Calculated properties

GGA-PBEsol gives a Co monomer on Al(111) (remark: the same calculation in r2SCAN+rVV10 missed its lab check on metal adatoms; functionals disagree on its spin) an adatom adsorption energy, E<sub>ads</sub> = E(slab+atom) − E(slab) − E(atom) of -4.297 eV.
r²SCAN predicts that monoclinic (P21/c) Hf0.5Zr0.5O2 with Sc on 18.8% of the cation sites and compensating vacancies on 4.69% of the O sites (stress-free, one quasi-random Hf13Zr13Sc6O61 cell) has an average clamped static dielectric constant of 18.0, an ε<sub>min</sub>^S (static, smallest principal value) of 15.9, an intermediate principal static dielectric constant (strain-clamped) of 18.5 and a maximum principal value of the clamped static dielectric tensor (constant strain) of 19.6.
scalar-relativistic r²SCAN gives an isolated neutral Tc–Ta atom pair (lowest electronic state found, classical scattering by the repulsive part of the potential, Ta striking Tc at rest, by laboratory energy) (remark: not checked against measurements) a nuclear stopping power per unit atomic number density at 285 eV of 594 eV Å², a nuclear stopping power per unit atomic number density at 854 eV of 1230 eV Å², a nuclear stopping power per unit atomic number density at 2848 eV of 2460 eV Å² and a nuclear stopping power per unit atomic number density at 8544 eV of 4170 eV Å².
HSE gives a phosphorus–hydrogen defect pair (P<sub>C</sub>–H<sub>i</sub>) in 4H-SiC (4H polytype, charge +1, spin 1/2, on the hexagonal site of C, about Cs symmetry, nucleus: Si with 3 C at 1.85 to 1.86 Å, 1 H at 1.95 Å and 1 P at 2.16 Å, 1.95 Å from the atom with the most spin) (remark: this charge is never the stable one; the isotropic part lacks core polarization) a ²⁹Si isotropic hyperfine coupling constant of -62.7 MHz and a ²⁹Si dipolar hyperfine coupling T (A∥ = a<sub>iso</sub> + 2T) of -4.13 MHz.
LAK on r²SCAN geometries gives an O atom (neighbours Ga at 1.84 Å (which has 3 O), Ga at 1.87 Å (4 O), Zn at 2.09 Å (5 O); 2.57 Å from the defect) at an O vacancy (charge +1; the missing O was bonded to 2 Ga and 2 Zn; nearest metals Zn at 1.9 Å, Ga at 2.0 Å, Ga at 2.5 Å, Zn at 2.6 Å and Zn at 3.1 Å) in amorphous GaZnO_x (Ga/Zn = 1/1) (remark: a learned potential made the glass; this form is never the stable one in HSE06) an integrated s spin density within the atom's PAW sphere of 0.006 electrons and a l = 1 projected spin population in the atom's PAW augmentation sphere of 0.043 electrons.
rev-vdW-DF2//r²SCAN+rVV10 gives the reaction O-[C6H15Si]* + MoCl5 → O-MoCl4* + [C6H15Si]Cl at a full inhibitor layer of (tert-butyl)(dimethylamino)dimethylsilane (bound by SiMe2(tBu)(NMe2) + H* → SiC6H15* + C2H7N; 2.1 per nm²), less one molecule per cell, on a-SiO<sub>2</sub> with an OH site density of 4.1 sites/nm² (1.45 nm² cell) (remark: not checked against measurements; one patch of a glass that a learned potential made; the slab has a lower form) an energy of the transition state with respect to the separated reactants of 1.16 eV, a reaction barrier from the adsorbed state of 1.75 eV, a ΔE<sub>rxn</sub> (separated reactants → adsorbed products) of -0.35 eV and an E(separated products) − E(separated reactants) of 0.27 eV.
a collision-limit estimate on ωB97M(2)//PBE0-D3(BJ) gives the gas-phase reaction Ru(chd)(CO)3 → Ru(chd)(CO)2 + CO (chd: 1,3-cyclohexadiene) (remark: not checked against measurements) an upper-bound log10 k(p→∞) at 200 °C, with k in s⁻¹ of -0.6, an upper-bound log10 k(p→∞) at 300 °C, with k in s⁻¹ of 2.7 and an upper-bound log10 k(p→∞) at 400 °C, with k in s⁻¹ of 5.0.
RPBE//rev-vdW-DF2 gives the reaction CH3C* → CH2C* + H* on Mo(110) (remark: not checked against measurements) a reaction energy for separately adsorbed reactants and products of 0.08 eV.